VTaTi₂ZrN₅ (Imm2) by PW91 => density of states within about 0.4 eV of the Fermi level 0.514 states/eV per atom, spin polarisation near the Fermi level 10.68 %, largest spin moment on one atom 0.978 μB